Calculated properties

HSE06 hybrid DFT predicts that LaPdSi2 [Cmcm] has an electronic DOS in a window of about ±0.4 eV centered on the Fermi energy of 0.322 states/eV per atom.